- AgCu2PS4 in Pmn21, interstitial S: r2SCAN with HSE06 band edges zero phonon line (hole capture at charge -2) 1.77 eV, relaxation energy (hole capture at charge -2) 0.21 eV, mean phonon energy (hole capture at charge -2) 29 meV, lower bound on the Huang Rhys factor (hole capture at charge -2) 7.1, classical barrier to nonradiative capture (hole capture at charge -2) 2.98 eV, emission peak if radiative (hole capture at charge -2) 1.56 eV